Formula & Space group & Functional & Result \\
\hline
monoclinic Ba2Cu2Cd2S5 & C2/m & r2SCAN meta-GGA & harmonic average of the effective mass of holes over crystal directions 0.727 mₑ \\
Li2ZrI6 & R-3 & rVV10 & harmonic average of the effective mass of holes over crystal directions 0.544 mₑ; modulus of rigidity (Hill average) 9.70 GPa; Hill Young's modulus E_H 24.55 GPa; C11 36.39 GPa; C12 12.06 GPa \\
orthorhombic MgSb2 & Pna21 & r2SCAN meta-GGA & harmonic average of the effective mass of holes over crystal directions 0.642 mₑ \\
trigonal YAlPAs & P3m1 & WC & harmonic average of the effective mass of holes over crystal directions 1.526 mₑ \\